DFT results

1. trigonal Ti₂Nb₂TaN₅ [P3m1]: PBEsol elastic constant C33 800.9 GPa, elastic constant C44 162.7 GPa, Poisson's ratio (Hill average) 0.236, longitudinal speed of sound in a polycrystal 8.199 km/s, transverse speed of sound in a polycrystal 4.819 km/s, elastic Debye temperature 733.1 K
2. LuOsSi3 [I4mm]: HSE06 elastic constant C33 249.9 GPa, elastic constant C44 61.16 GPa, Poisson's ratio (Hill average) 0.327, longitudinal speed of sound in a polycrystal 4.908 km/s, transverse speed of sound in a polycrystal 2.491 km/s, elastic Debye temperature 324.7 K
3. CaLa2Te3 [P-3m1]: HSE06 elastic constant C33 71.35 GPa, elastic constant C44 41.39 GPa, Poisson's ratio (Hill average) 0.287, longitudinal speed of sound in a polycrystal 3.793 km/s, transverse speed of sound in a polycrystal 2.074 km/s, elastic Debye temperature 214.1 K
4. tetragonal In₃Os [P4₂/mnm]: HSE06 elastic constant C33 143.7 GPa, elastic constant C44 76.95 GPa, Poisson's ratio (Hill average) 0.253, longitudinal speed of sound in a polycrystal 4.422 km/s, transverse speed of sound in a polycrystal 2.544 km/s, elastic Debye temperature 297.5 K
5. rhombohedral BaB₂GeO₆ [R3̄]: PBEsol elastic constant C33 120.5 GPa, elastic constant C44 34.32 GPa, Poisson's ratio (Hill average) 0.318, longitudinal speed of sound in a polycrystal 6.313 km/s, transverse speed of sound in a polycrystal 3.264 km/s, elastic Debye temperature 479.5 K
6. trigonal InMoTaC [P3̄m1]: PBEsol elastic constant C33 304.9 GPa, elastic constant C44 111.4 GPa, Poisson's ratio (Hill average) 0.278, longitudinal speed of sound in a polycrystal 5.266 km/s, transverse speed of sound in a polycrystal 2.920 km/s, elastic Debye temperature 394.2 K
7. tetragonal Al₄Ru₅W [P4/mmm]: HSE06 elastic constant C33 407.2 GPa, elastic constant C44 125.8 GPa, Poisson's ratio (Hill average) 0.272, longitudinal speed of sound in a polycrystal 6.385 km/s, transverse speed of sound in a polycrystal 3.575 km/s, elastic Debye temperature 497.6 K
8. Sr2PdAl3 [P-6m2]: PBEsol elastic constant C33 40.23 GPa, elastic constant C44 26.24 GPa, highest zone-centre vibration of the computed cell 381.2 cm⁻¹, Poisson's ratio (Hill average) 0.288, longitudinal speed of sound in a polycrystal 4.399 km/s, transverse speed of sound in a polycrystal 2.400 km/s
9. rhombohedral Hf₃Te₅Se [R3]: rVV10 elastic constant C33 38.40 GPa, elastic constant C44 12.60 GPa, Poisson's ratio (Hill average) 0.225
10. AgBGeO4 [I-4]: PBEsol elastic constant C33 152.5 GPa, elastic constant C44 35.88 GPa, Poisson's ratio (Hill average) 0.359, longitudinal speed of sound in a polycrystal 5.857 km/s, transverse speed of sound in a polycrystal 2.749 km/s, elastic Debye temperature 404.2 K
11. HfCuSn [P-6m2]: PBEsol elastic constant C33 180.4 GPa, elastic constant C44 76.13 GPa, Drude plasma energy (mean over directions) 2.149 eV, Drude plasma energy (in the basal plane) 2.057 eV, Drude plasma energy (along c) 2.322 eV, resistivity times mean free path, ρλ (mean over directions) 33.69 10⁻¹⁶ Ω m²
12. tetragonal Y₂NBi [P4/nmm]: PBEsol elastic constant C33 134.8 GPa, elastic constant C44 21.17 GPa, Poisson's ratio (Hill average) 0.312
13. trigonal Cd₂MgTe₃ [P3̄m1]: PBEsol elastic constant C33 77.99 GPa, elastic constant C44 27.05 GPa, Poisson's ratio (Hill average) 0.314, longitudinal speed of sound in a polycrystal 3.593 km/s, transverse speed of sound in a polycrystal 1.871 km/s, elastic Debye temperature 208.4 K
14. tetragonal SnScTe [P4/nmm]: LDA elastic constant C33 125.5 GPa, elastic constant C44 30.72 GPa, Poisson's ratio (Hill average) 0.253, longitudinal speed of sound in a polycrystal 4.353 km/s, transverse speed of sound in a polycrystal 2.504 km/s, elastic Debye temperature 288.8 K
15. tetragonal CuHf₂H₂ [I4/mmm]: PBEsol elastic constant C33 202.9 GPa, elastic constant C44 66.27 GPa, Drude plasma energy (mean over directions) 4.312 eV, Drude plasma energy (in the basal plane) 4.468 eV, Drude plasma energy (along c) 3.981 eV, resistivity times mean free path, ρλ (mean over directions) 9.890 10⁻¹⁶ Ω m²
16. tetragonal Li₄OCl₂ [I4/mmm]: LDA elastic constant C33 87.16 GPa, elastic constant C44 30.23 GPa, Poisson's ratio (Hill average) 0.240, longitudinal speed of sound in a polycrystal 6.487 km/s, transverse speed of sound in a polycrystal 3.794 km/s, elastic Debye temperature 542.8 K
17. rhombohedral TiZr₂Te₆ [R3̄]: rVV10 elastic constant C33 44.08 GPa, elastic constant C44 14.70 GPa, Poisson's ratio (Hill average) 0.249
18. Al2B2P3As [P3m1]: PBEsol elastic constant C33 293.1 GPa, elastic constant C44 39.03 GPa, Poisson's ratio (Hill average) 0.275, Vickers hardness (empirical estimate) 8.157 GPa, longitudinal speed of sound in a polycrystal 7.470 km/s, transverse speed of sound in a polycrystal 4.163 km/s
19. CoPt2Al4 [R-3m]: HSE06 elastic constant C33 291.2 GPa, elastic constant C44 88.91 GPa, Poisson's ratio (Hill average) 0.273, longitudinal speed of sound in a polycrystal 5.726 km/s, transverse speed of sound in a polycrystal 3.200 km/s, elastic Debye temperature 435.0 K
20. trigonal HfAgRbF₆ [P312]: HSE06 elastic constant C33 17.68 GPa, elastic constant C44 8.69 GPa, Poisson's ratio (Hill average) 0.330, longitudinal speed of sound in a polycrystal 2.599 km/s, transverse speed of sound in a polycrystal 1.309 km/s, elastic Debye temperature 158.9 K
21. Ba2SrLu4O9 [R3]: PBEsol elastic constant C33 231.4 GPa, elastic constant C44 44.46 GPa, highest zone-centre vibration of the computed cell 676.7 cm⁻¹, energy of mixing from Ba3Lu4O9 and Sr3Lu4O9 in the R3 structure -9.792 meV/atom, Poisson's ratio (Hill average) 0.300, longitudinal speed of sound in a polycrystal 4.969 km/s
22. tetragonal In₂MgSc₃ [P4/mmm]: HSE06 elastic constant C33 84.57 GPa, elastic constant C44 66.90 GPa, Poisson's ratio (Hill average) 0.274
23. MgRh2PtB [P4/mmm]: PBEsol elastic constant C33 428.8 GPa, elastic constant C44 61.43 GPa, Drude plasma energy (mean over directions) 4.057 eV, Drude plasma energy (in the basal plane) 4.237 eV, Drude plasma energy (along c) 3.671 eV, resistivity times mean free path, ρλ (mean over directions) 10.65 10⁻¹⁶ Ω m²
24. hexagonal ZnLaAs [P6₃/mmc]: HSE06 elastic constant C33 106.5 GPa, elastic constant C44 62.93 GPa, Poisson's ratio (Hill average) 0.232, longitudinal speed of sound in a polycrystal 4.490 km/s, transverse speed of sound in a polycrystal 2.651 km/s, elastic Debye temperature 309.7 K
25. Ti4ZnC2P [P-6m2]: PBEsol elastic constant C33 260.4 GPa, elastic constant C44 68.48 GPa, Poisson's ratio (Hill average) 0.283, longitudinal speed of sound in a polycrystal 7.099 km/s, transverse speed of sound in a polycrystal 3.904 km/s, elastic Debye temperature 553.2 K
26. hexagonal In₃Ni₂IrMg₃ [P6̄2m]: PBEsol elastic constant C33 107.9 GPa, elastic constant C44 43.28 GPa, Poisson's ratio (Hill average) 0.311, longitudinal speed of sound in a polycrystal 4.311 km/s, transverse speed of sound in a polycrystal 2.256 km/s, elastic Debye temperature 293.2 K
27. AlPbO3 [P-31m]: PBEsol elastic constant C33 111.8 GPa, elastic constant C44 12.97 GPa, Poisson's ratio (Hill average) 0.318
28. tetragonal Y₄Lu [I4/m]: PBEsol elastic constant C33 64.06 GPa, elastic constant C44 35.34 GPa, Drude plasma energy (mean over directions) 3.897 eV, Drude plasma energy (in the basal plane) 3.712 eV, Drude plasma energy (along c) 4.241 eV, resistivity times mean free path, ρλ (mean over directions) 11.79 10⁻¹⁶ Ω m²
29. tetragonal TaSiP [P4/nmm]: HSE03 elastic constant C33 458.0 GPa, elastic constant C44 107.7 GPa, Poisson's ratio (Hill average) 0.222, longitudinal speed of sound in a polycrystal 6.421 km/s, transverse speed of sound in a polycrystal 3.840 km/s, elastic Debye temperature 513.1 K
30. hexagonal VTiC₂ [P6₃/mmc]: PBEsol elastic constant C33 461.5 GPa, elastic constant C44 111.3 GPa, Poisson's ratio (Hill average) 0.293, longitudinal speed of sound in a polycrystal 9.378 km/s, transverse speed of sound in a polycrystal 5.072 km/s, elastic Debye temperature 802.3 K
31. tetragonal Zn₆ScY [P4/mmm]: HSE06 elastic constant C33 110.0 GPa, elastic constant C44 50.67 GPa, Poisson's ratio (Hill average) 0.269, longitudinal speed of sound in a polycrystal 4.530 km/s, transverse speed of sound in a polycrystal 2.546 km/s, elastic Debye temperature 326.5 K
32. tetragonal Pd₃YP [I4mm]: HSE06 elastic constant C33 205.8 GPa, elastic constant C44 47.50 GPa, Poisson's ratio (Hill average) 0.368, longitudinal speed of sound in a polycrystal 4.729 km/s, transverse speed of sound in a polycrystal 2.160 km/s, elastic Debye temperature 280.6 K